Simulation summary

With r²SCAN, we obtain for triclinic Ga4Se7S (space group #1) a maximum phonon frequency at Γ (simulation cell) of 390.7 cm⁻¹ and an alloy formation enthalpy from the P1 parent compounds GaSe2 and GaS2 of -3.890 meV per atom. With PBEsol, we obtain for MnSe (space group Cmc21) a maximum phonon frequency at Γ (simulation cell) of 236.9 cm⁻¹ and a maximum spin magnetic moment on a single atom of 4.025 μ_B.